| Crystal | Symmetry | Functional | Volume [Å³ per atom] |
|---|---|---|---|
| C6Cr21Fe2 | Fm-3m | r²SCAN | 10 |
| Ag4Cl8I | C2/m | r2SCAN+rVV10 | 27 |
| AuCoSc3 | Fmmm | r²SCAN | 19 |
| C21H12Cl2N2O3 | P-1 | r2SCAN+rVV10 | 10 |
| Sc2HfGa5 | I4mm | r²SCAN | 18 |
| La2P3Pd6 | P-62m | r²SCAN | 18 |
| Cs4Ge3Br10 | I4/mmm | r2SCAN+rVV10 | 35 |
| MnIn3Cl5 | I4/mcm | r2SCAN+U+rVV10 | 27 |